Relaxed structures from a DFT study of SiH(CH3)3 adsorbed on Ru(0001) precovered with 9.8 O per nm²

They can include metastable forms and reference structures, such as a clean host or a free molecule. Learned potentials proposed many of the starting structures, and made any amorphous part.

A slab (C3H10O10Ru64Si), relaxed in rev-vdW-DF2 with the first 32 atoms held:
88
Lattice="10.8425 0 0 -5.4212 9.3898 0 0 0 25" pbc="T T F"
Ru 0 1.565 6
Ru 2.711 1.565 6
Ru 5.421 1.565 6
Ru 8.132 1.565 6
Ru -1.355 3.912 6
Ru 1.355 3.912 6
Ru 4.066 3.912 6
Ru 6.777 3.912 6
Ru -2.711 6.26 6
Ru 0 6.26 6
Ru 2.711 6.26 6
Ru 5.421 6.26 6
Ru -4.066 8.607 6
Ru -1.355 8.607 6
Ru 1.355 8.607 6
Ru 4.066 8.607 6
Ru 1.355 0.783 8.138
Ru 4.066 0.783 8.138
Ru 6.777 0.783 8.138
Ru 9.487 0.783 8.138
Ru 0 3.13 8.138
Ru 2.711 3.13 8.138
Ru 5.421 3.13 8.138
Ru 8.132 3.13 8.138
Ru -1.355 5.477 8.138
Ru 1.355 5.477 8.138
Ru 4.066 5.477 8.138
Ru 6.777 5.477 8.138
Ru -2.711 7.825 8.138
Ru 0 7.825 8.138
Ru 2.711 7.825 8.138
Ru 5.421 7.825 8.138
Ru 2.722 1.557 10.244
Ru 2.712 6.244 10.247
Ru 5.418 6.254 10.25
Ru -1.352 8.63 10.24
Ru 5.409 1.546 10.268
Ru -0.012 1.556 10.266
Ru 8.137 1.56 10.262
Ru -1.371 3.923 10.251
Ru 1.345 3.924 10.302
Ru 4.05 3.928 10.265
Ru 6.79 3.928 10.287
Ru -2.707 6.252 10.259
Ru -0.006 6.254 10.267
Ru -4.068 8.617 10.343
Ru 1.349 8.606 10.302
Ru 4.066 8.613 10.267
Ru 5.422 3.134 12.324
Ru 2.718 3.163 12.347
Ru 1.353 0.791 12.419
Ru 4.114 0.776 12.41
Ru 6.733 0.78 12.354
Ru 8.091 3.148 12.424
Ru -0.003 3.152 12.435
Ru 1.385 5.444 12.415
Ru 4.049 5.415 12.417
Ru 6.766 5.467 12.393
Ru -2.721 7.848 12.432
Ru 2.693 7.823 12.439
Ru 5.435 7.836 12.448
Ru 0.015 7.883 12.427
Ru 9.483 0.751 12.492
Ru -1.369 5.447 12.476
O 7.974 1.554 13.649
O 2.766 1.66 13.619
O 5.42 6.186 13.647
O 0.057 6.275 13.632
O 0.054 1.581 13.677
O -1.378 3.877 13.699
O 2.708 6.197 13.672
O -2.768 6.269 13.662
O 4.055 8.571 13.699
O -1.338 8.651 13.696
H 5.385 3.132 14.086
H 4.678 0.721 15.71
H 6.459 0.874 15.749
Si 5.385 3.11 15.674
H 2.91 3.293 15.747
H 3.668 4.913 15.731
H 7.806 3.674 15.763
H 6.803 5.15 15.774
C 5.516 1.306 16.115
C 3.754 3.89 16.124
C 6.876 4.119 16.147
H 5.502 1.209 17.214
H 3.674 3.937 17.223
H 6.942 4.154 17.247

A slab (C3H10O10Ru64Si), relaxed in rev-vdW-DF2 with the first 32 atoms held:
88
Lattice="10.8425 0 0 -5.4212 9.3898 0 0 0 25" pbc="T T F"
Ru 0 1.565 6
Ru 2.711 1.565 6
Ru 5.421 1.565 6
Ru 8.132 1.565 6
Ru -1.355 3.912 6
Ru 1.355 3.912 6
Ru 4.066 3.912 6
Ru 6.777 3.912 6
Ru -2.711 6.26 6
Ru 0 6.26 6
Ru 2.711 6.26 6
Ru 5.421 6.26 6
Ru -4.066 8.607 6
Ru -1.355 8.607 6
Ru 1.355 8.607 6
Ru 4.066 8.607 6
Ru 1.355 0.783 8.138
Ru 4.066 0.783 8.138
Ru 6.777 0.783 8.138
Ru 9.487 0.783 8.138
Ru 0 3.13 8.138
Ru 2.711 3.13 8.138
Ru 5.421 3.13 8.138
Ru 8.132 3.13 8.138
Ru -1.355 5.477 8.138
Ru 1.355 5.477 8.138
Ru 4.066 5.477 8.138
Ru 6.777 5.477 8.138
Ru -2.711 7.825 8.138
Ru 0 7.825 8.138
Ru 2.711 7.825 8.138
Ru 5.421 7.825 8.138
Ru -0.004 6.267 10.239
Ru 5.412 6.252 10.249
Ru 0.003 1.55 10.26
Ru 2.724 1.58 10.26
Ru 5.429 1.553 10.284
Ru 8.113 1.577 10.261
Ru -1.383 3.91 10.278
Ru 1.373 3.904 10.258
Ru 4.051 3.918 10.292
Ru 6.784 3.92 10.264
Ru -2.73 6.248 10.274
Ru 2.714 6.234 10.31
Ru -4.083 8.608 10.262
Ru -1.337 8.624 10.299
Ru 1.343 8.626 10.262
Ru 4.076 8.61 10.268
Ru -0.029 3.141 12.339
Ru -1.408 5.473 12.338
Ru -2.687 7.811 12.337
Ru 1.283 0.71 12.403
Ru 4.069 0.74 12.421
Ru 9.588 0.758 12.406
Ru 8.196 3.17 12.427
Ru 1.354 5.456 12.422
Ru 4.032 5.525 12.442
Ru 6.83 5.479 12.416
Ru -0.019 7.845 12.411
Ru 2.704 7.785 12.354
Ru 5.402 7.918 12.404
Ru 6.775 0.76 12.5
Ru 2.689 3.148 12.497
Ru 5.424 3.124 12.531
O 2.653 1.459 13.631
O 8.259 1.573 13.635
O -0.106 6.247 13.608
O 5.454 6.345 13.62
O 5.383 1.494 13.724
O 1.214 3.881 13.67
O 4.032 3.999 13.711
O 6.895 3.965 13.705
O 1.436 8.49 13.668
O 0.001 0.001 13.812
H -2.812 7.791 14.116
H 7.771 5.183 15.64
H -1.309 5.501 15.627
Si -2.603 7.633 15.696
H -0.237 8.424 15.651
H 4.048 0.402 15.801
C -2.275 5.831 16.033
H 5.781 7.578 16.019
C -1.178 8.756 16.112
H -4.447 9.246 16.148
C -4.234 8.197 16.394
H -2.245 5.699 17.128
H -1.042 8.748 17.207
H -4.191 8.092 17.491

A slab (C3H10O10Ru64Si), relaxed in rev-vdW-DF2 with the first 32 atoms held:
88
Lattice="10.8425 0 0 -5.4212 9.3898 0 0 0 25" pbc="T T F"
Ru 0 1.565 6
Ru 2.711 1.565 6
Ru 5.421 1.565 6
Ru 8.132 1.565 6
Ru -1.355 3.912 6
Ru 1.355 3.912 6
Ru 4.066 3.912 6
Ru 6.777 3.912 6
Ru -2.711 6.26 6
Ru 0 6.26 6
Ru 2.711 6.26 6
Ru 5.421 6.26 6
Ru -4.066 8.607 6
Ru -1.355 8.607 6
Ru 1.355 8.607 6
Ru 4.066 8.607 6
Ru 1.355 0.783 8.138
Ru 4.066 0.783 8.138
Ru 6.777 0.783 8.138
Ru 9.487 0.783 8.138
Ru 0 3.13 8.138
Ru 2.711 3.13 8.138
Ru 5.421 3.13 8.138
Ru 8.132 3.13 8.138
Ru -1.355 5.477 8.138
Ru 1.355 5.477 8.138
Ru 4.066 5.477 8.138
Ru 6.777 5.477 8.138
Ru -2.711 7.825 8.138
Ru 0 7.825 8.138
Ru 2.711 7.825 8.138
Ru 5.421 7.825 8.138
Ru 2.733 1.583 10.224
Ru 8.122 1.571 10.247
Ru -1.347 3.919 10.228
Ru 1.359 3.905 10.247
Ru 5.416 6.232 10.224
Ru 2.719 6.261 10.247
Ru 1.353 8.597 10.228
Ru 0.002 1.583 10.275
Ru 5.418 1.556 10.301
Ru 4.06 3.916 10.309
Ru 6.783 3.92 10.301
Ru -2.72 6.255 10.255
Ru -4.058 8.603 10.301
Ru -1.356 8.618 10.255
Ru 4.051 8.596 10.275
Ru -0.013 6.267 10.352
Ru 9.579 0.73 12.342
Ru 1.262 0.74 12.448
Ru 4.004 0.803 12.413
Ru 6.815 0.846 12.412
Ru 2.695 3.109 12.405
Ru 8.096 3.065 12.413
Ru -0.052 3.153 12.389
Ru -1.381 5.466 12.43
Ru 1.343 5.484 12.398
Ru 4.076 5.502 12.405
Ru 6.728 5.521 12.413
Ru -2.684 7.809 12.402
Ru -0.003 7.853 12.43
Ru 2.665 7.859 12.389
Ru 5.411 7.927 12.448
Ru 5.453 3.112 12.589
O 1.328 3.913 13.638
O 2.696 6.283 13.638
O 2.641 1.549 13.666
O -1.408 3.863 13.666
O -2.733 6.253 13.666
O 5.4 6.328 13.666
O -1.361 8.63 13.666
O 1.372 8.678 13.666
O 10.769 0.043 13.814
O 6.855 2.302 13.79
H 4.616 3.599 14.032
Si 4.959 3.399 15.65
H 5.787 1.038 15.697
H 7.422 3.836 15.712
H 4 1.112 15.76
H 6.481 5.359 15.75
H 2.505 3.799 15.855
H 3.405 5.338 15.867
C 4.929 1.594 16.095
C 6.513 4.317 16.097
C 3.42 4.294 16.21
H 4.964 1.534 17.197
H 6.573 4.327 17.2
H 3.414 4.289 17.314

A slab (C3H10O10Ru64Si), relaxed in rev-vdW-DF2 with the first 32 atoms held:
88
Lattice="10.8425 0 0 -5.4212 9.3898 0 0 0 25" pbc="T T F"
Ru 0 1.565 6
Ru 2.711 1.565 6
Ru 5.421 1.565 6
Ru 8.132 1.565 6
Ru -1.355 3.912 6
Ru 1.355 3.912 6
Ru 4.066 3.912 6
Ru 6.777 3.912 6
Ru -2.711 6.26 6
Ru 0 6.26 6
Ru 2.711 6.26 6
Ru 5.421 6.26 6
Ru -4.066 8.607 6
Ru -1.355 8.607 6
Ru 1.355 8.607 6
Ru 4.066 8.607 6
Ru 1.355 0.783 8.138
Ru 4.066 0.783 8.138
Ru 6.777 0.783 8.138
Ru 9.487 0.783 8.138
Ru 0 3.13 8.138
Ru 2.711 3.13 8.138
Ru 5.421 3.13 8.138
Ru 8.132 3.13 8.138
Ru -1.355 5.477 8.138
Ru 1.355 5.477 8.138
Ru 4.066 5.477 8.138
Ru 6.777 5.477 8.138
Ru -2.711 7.825 8.138
Ru 0 7.825 8.138
Ru 2.711 7.825 8.138
Ru 5.421 7.825 8.138
Ru 6.785 3.925 10.249
Ru -1.346 8.619 10.249
Ru -0.018 1.566 10.258
Ru 2.725 1.563 10.254
Ru 5.399 1.556 10.287
Ru 8.141 1.562 10.263
Ru -1.371 3.902 10.294
Ru 1.358 3.925 10.267
Ru 4.049 3.924 10.302
Ru -2.734 6.251 10.287
Ru 0.01 6.258 10.263
Ru 2.692 6.261 10.258
Ru 5.436 6.258 10.254
Ru -4.082 8.619 10.304
Ru 1.339 8.598 10.295
Ru 4.069 8.62 10.268
Ru 1.336 0.771 12.431
Ru 4.109 0.804 12.429
Ru 6.728 0.751 12.365
Ru -0.032 3.125 12.426
Ru 2.765 3.126 12.432
Ru 5.376 3.12 12.363
Ru 8.126 3.163 12.427
Ru -1.403 5.446 12.363
Ru 4.045 5.467 12.43
Ru 6.823 5.498 12.433
Ru -2.758 7.813 12.366
Ru 2.679 7.822 12.427
Ru 5.475 7.822 12.434
Ru -0.007 7.857 12.429
Ru 9.486 0.787 12.465
Ru 1.352 5.483 12.466
O 8.021 1.553 13.62
O 1.357 3.891 13.635
O 6.709 3.888 13.632
O -0.119 6.244 13.623
O -1.428 8.582 13.627
O 4.069 8.587 13.638
O -0.004 1.579 13.686
O 2.762 1.555 13.654
O 2.706 6.276 13.685
O 5.473 6.251 13.653
H 5.843 1.246 15.142
H 4.368 4.03 15.157
H 4.504 0.536 16.078
H 3.038 3.282 16.076
H 7.314 3.79 16.131
C 5.463 1.07 16.163
C 4.011 3.788 16.172
H 6.181 0.408 16.671
H 3.848 4.744 16.692
Si 5.275 2.715 17.061
C 6.934 3.593 17.145
H 7.682 2.986 17.676
H 6.85 4.558 17.668
H 4.784 2.444 18.452

A slab (C3H10O10Ru64Si), relaxed in rev-vdW-DF2 with the first 32 atoms held:
88
Lattice="10.8425 0 0 -5.4212 9.3898 0 0 0 25" pbc="T T F"
Ru 0 1.565 6
Ru 2.711 1.565 6
Ru 5.421 1.565 6
Ru 8.132 1.565 6
Ru -1.355 3.912 6
Ru 1.355 3.912 6
Ru 4.066 3.912 6
Ru 6.777 3.912 6
Ru -2.711 6.26 6
Ru 0 6.26 6
Ru 2.711 6.26 6
Ru 5.421 6.26 6
Ru -4.066 8.607 6
Ru -1.355 8.607 6
Ru 1.355 8.607 6
Ru 4.066 8.607 6
Ru 1.355 0.783 8.138
Ru 4.066 0.783 8.138
Ru 6.777 0.783 8.138
Ru 9.487 0.783 8.138
Ru 0 3.13 8.138
Ru 2.711 3.13 8.138
Ru 5.421 3.13 8.138
Ru 8.132 3.13 8.138
Ru -1.355 5.477 8.138
Ru 1.355 5.477 8.138
Ru 4.066 5.477 8.138
Ru 6.777 5.477 8.138
Ru -2.711 7.825 8.138
Ru 0 7.825 8.138
Ru 2.711 7.825 8.138
Ru 5.421 7.825 8.138
Ru 2.729 1.581 10.232
Ru 8.111 1.577 10.229
Ru -1.37 3.901 10.244
Ru 1.368 3.906 10.245
Ru 5.417 6.237 10.232
Ru -2.723 6.258 10.245
Ru 2.723 6.252 10.245
Ru -1.36 8.62 10.245
Ru 1.357 8.626 10.244
Ru 5.422 1.539 10.302
Ru -0.003 1.575 10.302
Ru 4.04 3.928 10.304
Ru 6.799 3.925 10.302
Ru -0.003 6.262 10.343
Ru -4.054 8.601 10.3
Ru 4.056 8.605 10.302
Ru 1.271 0.732 12.45
Ru 4.056 0.794 12.407
Ru 6.785 0.798 12.41
Ru 2.719 3.116 12.41
Ru 5.426 3.127 12.362
Ru 8.123 3.115 12.41
Ru 0 3.166 12.398
Ru -1.363 5.473 12.414
Ru 1.363 5.473 12.41
Ru 4.082 5.477 12.41
Ru 6.761 5.481 12.407
Ru -2.679 7.806 12.401
Ru 0 7.834 12.414
Ru 2.679 7.807 12.398
Ru 5.422 7.923 12.45
Ru 9.573 0.733 12.459
O 2.695 1.553 13.649
O 5.423 6.28 13.649
O 8.152 1.554 13.654
O -1.367 3.907 13.661
O 1.368 3.906 13.661
O -2.72 6.251 13.664
O 2.722 6.252 13.661
O -1.352 8.619 13.664
O 1.354 8.62 13.661
O -5.418 9.388 13.847
H 5.467 3.103 14.11
Si 5.423 3.131 15.701
H 2.969 3.526 15.736
H 3.866 5.069 15.738
H 4.515 0.816 15.782
H 6.3 0.804 15.78
H 7.878 3.518 15.781
H 6.987 5.064 15.779
C 3.858 4.041 16.127
C 5.411 1.327 16.162
C 6.984 4.033 16.162
H 3.769 4.091 17.226
H 5.412 1.246 17.262
H 7.055 4.074 17.262
